DFT-LDA gives Na2AgBi3S6 [C2/m] (-0.5% biaxial strain in the (001) plane) a hole mass (harmonic mean over directions) of 0.454 m_e.